At the r2SCAN+D3(BJ) level, trigonal TeAsI (#156) (remark: without LO-TO splitting) shows a highest Γ-point phonon frequency of 218 cm^-1. According to PET-OMat-S (machine-learned potential), cubic SrErIr4 (#216) (remark: without LO-TO splitting) has a highest Γ-point phonon frequency of 201 cm^-1. At the r2SCAN+D4 level, trigonal CsGaPH (#156) shows a ΔH_f of -0.4 eV/atom. According to BLYP, Cu7P (Fm-3m) has a density of states N(E) averaged over approximately E_F ± 0.2 eV of 0.295 states/eV per atom. At the r2SCAN+D3(BJ) level, cubic BaLa2Se4 (#227) shows an orientationally averaged effective hole mass (harmonic average) of 0.929 m0. According to vdW-DF3-opt2, SrInGeH (P3m1) (remark: without LO-TO splitting) has a highest Γ-point phonon frequency of 1014 cm^-1. At the PET-MAD-S 1.6 (machine-learned potential) level, orthorhombic MgRhPtAu (#47) shows a ΔH_f of -0.4 eV/atom. At the MACE-MPA-0 (machine-learned potential) level, tetragonal Ga2S2Te (#109) (under biaxial strain of -0.75% in the (110) plane) shows an E(ε) − E(0) of 0.504 meV per atom and an average in-plane stress (tensile positive) of -0.401 GPa. At the r2SCAN level, tetragonal Ca2YCu3 (#123) (using the Ca2YZn3 cell parameters) shows a resistivity ρ at 300 K of 28 micro-ohm cm. At the PBEsol level, rhombohedral Fe5Co3 (#155) shows a calculated bandgap energy of 0.0 eV. At the r2SCAN level, Ni2AgGa2 (P-3m1) (on the lattice of Pt2AgGa2) shows an average distance from each atom to its closest neighbor of 2.600 Å and a ⟨d⟩ from the Ni site to its 8 NNs of 2.644 Å. According to r2SCAN, Sn5HgSe6 (C2/m) has a ΔH_f of -0.4 eV/atom. According to PBEsol, orthorhombic HfV2WN4 (#25) (remark: doubtful) has a total EPC strength λ of 0.229 and an electronic mean free path ℓ at 300 K of 5.673 nm. According to CHGNet 0.3.0 (machine-learned potential), Heusler FeCo2Ga (uniaxially strained by +1.5% along [111], zero transverse strain) has a min. optical phonon freq. at Γ (imag. as negative) of 132.1 cm^-1. According to r2SCAN, LaY2LuO6 (P3m1) (-1.5% biaxial strain in the (0001) plane, other dimensions held) has an E(ε) − E(0) of 7.931 meV per atom and an average in-plane stress (tensile positive) of -6.255 GPa. At the MEAM (force field) level, hexagonal CoPd5 (#189) shows a VRH shear modulus G of 75.91 GPa, an E_VRH of 205.6 GPa, an elastic stiffness c11 of 350.4 GPa, an elastic stiffness c12 of 196.7 GPa, an elastic stiffness c13 of 160.2 GPa and an elastic stiffness c33 of 375.5 GPa.